Computed values

Compound	Case	Functional	Remark	Core-level N 1s binding energy (from the vacuum level of the adsorbate-free surface, calibrated to one measured line) [eV]
am-InGaZnO₄ with a surface OH concentration of 6.9 per nm²	N atom (in C8H25N4Zr; bonded to 2 C and Zr; one of 2 alike) of reacted Zr(NMe2)4 (turned into C8H25N4Zr (with H from the slab, on Ga and O)), adsorbed at a surface density of 0.86 × 10¹⁴ per cm²	HSE06 ΔSCF on r²SCAN+rVV10 geometries	its lab check passed, but had no case like this; one small patch, and a learned potential made the glass; the surface is metastable, as it has a lower form; other products may be lower	402.31